Computed values

CoSi2 [Fm-3m], added Zn atom, having taken the site of one Co, which it pushed off by RPBE (remark: not checked against measurements) => formation energy above that of the most favorable Zn site, at the Co-rich extreme where the formation energy of a native defect falls to zero 0.67 eV, formation energy above that of the most favorable Zn site, at the Si-rich extreme where the formation energy of a native defect falls to zero 0.96 eV, ΔEf relative to the most stable Zn site (midpoint chemical potentials) 0.51 eV